Simulation summary

formula & symmetry & case & functional & remark & ΔE_sub [eV] \\
\hline
Ti₆Ni₇Al₁₆ & Fm3̄m, #225 & cobalt-on-nickel substitution (site 1 of 2), on 1 of 7 sublattice sites & r2SCAN+rVV10 & - & 0.20 \\
β-PbO₂ & - & magnesium-on-lead substitution, on 1 of 8 sublattice sites & GGA-PBEsol & - & -0.18 \\
CaSn₂O₄ & Imma, #74 & germanium-on-tin substitution (6-fold site), on 1 of 8 sublattice sites & LDA & doubtful: it includes the strain energy of another functional's geometry & -0.04 \\
ScVO₄ & C2/c, #15 & ruthenium-on-vanadium substitution, on 1 of 4 sublattice sites & HSE & doubtful: it includes the strain energy of another functional's geometry & 6.43 \\
TiSnS₃Se & Imm2, #44 & antimony-on-selenium substitution, on 1 of 6 sublattice sites & PET-MAD-S 1.6 (machine-learned potential) & - & 1.56 \\
Ta₃W₄Cr & P4/mmm, #123 & manganese-on-chromium substitution, on 1 of 4 sublattice sites & rMS-RPBEl & doubtful: it includes the strain energy of another functional's geometry & 0.09 \\
CdIn₂SnO₆ & R3, #146 & lead-on-indium substitution (site 1 of 2), on 1 of 6 sublattice sites & LDA & doubtful: it includes the strain energy of another functional's geometry & 2.24 \\
CuAu-type CuInS₂ & - & bismuth-on-sulfur substitution, on 1 of 16 sublattice sites & GGA-PBEsol & - & 2.26 \\
L12 PtCu₃ & - & chromium-on-copper substitution, on 1 of 24 sublattice sites & SevenNet-0 (machine-learned potential) & - & -0.09 \\
MgMoN₂ & P6₃/mmc, #194 & platinum-on-magnesium substitution, on 1 of 8 sublattice sites & GAM & - & 5.74 \\
Cu₂ZnO₄ & R3m, #160 & gold-on-zinc substitution (6-fold site), on 1 of 4 sublattice sites & GGA-PBEsol & - & 3.21 \\
ZrTa2SiC4 & P3m1 & Hf substituting for Zr, 1 in 4 & SCAN+rVV10 & doubtful: it includes the strain energy of another functional's geometry & -0.15 \\